- 4H-silicon carbide, (F(C)–Oᵢ) defect complex, 4H polytype, +1 charge state, C site with 4 Si neighbors at 1.89 Å: DFT (r2SCAN) (remark: such values missed their lab check) initial-state C 1s binding-energy shift from the perfect crystal (mean over 2 atoms 3.0 Å from the defect's centre, the lower in value of 2 sorts there) 0.69 eV, initial-state C 1s binding-energy shift from the perfect crystal (mean over 2 atoms 3.0 Å from the defect's centre, the higher in value of 2 sorts there) 0.82 eV, initial-state C 1s binding-energy shift from the perfect crystal (mean over 4 atoms 3.1 Å from the defect's centre) 0.35 eV, initial-state C 1s binding-energy shift from the perfect crystal (mean over 4 atoms 3.3 Å from the defect's centre) 0.13 eV